O vacancy with added NH near the interface of amorphous HfO2 on amorphous In2O3, 1.0 Å deep in a-HfO2, measured from interface 1; DFT (r2SCAN) (remark: one site in one model; the passivant doesn't stay bonded at the defect; the same calculation in HSE06 missed its lab check); transition level above valence band of amorphous In2O3 (+1/0) 0.83 eV